crystal	system	theory	remark	(+4/+2) charge transition level above the VBM of monolayer WSe2 [eV]
O vacancy with added 2 H near the interface of amorphous HfO2 on monolayer WSe2	distance from interface 1 into the amorphous HfO2: 2.0 Å	HISS	one site in one model; the passivant doesn't stay bonded at the defect; a nearby site is lower; a lower state of another sort isn't counted; an unsure charge correction; the same calculation in HSE06 missed its lab check	0.71